r²SCAN+rVV10 with HSE06 band edges run on Pm-3m Ni3Si(110) on Ia-3 Lu2O3(110) (remark: this method failed a lab check: a barrier's change between two metals on one substrate) finished: electron barrier = 2.39 eV, hole barrier = 3.33 eV
r²SCAN+rVV10 run on F-43m SiC(110) on P21/m PbTi3O7(100) finished: work of separation = 0.91 J/m², shortest distance across = 1.72 Å, interface dipole = 1.69 eV
r²SCAN+rVV10 run on boron nitride (110) [F-43m] on a MgPdF6 (01-12) [R-3] substrate finished: work of separation = 0.84 J/m², shortest distance across = 1.43 Å, interface dipole = -0.46 eV
r²SCAN+rVV10 run on Fm-3m NiSi2(110) on Cmce BaB2Se6(001) (remark: this method failed a lab check: work of separation) finished: work of separation = 0.61 J/m²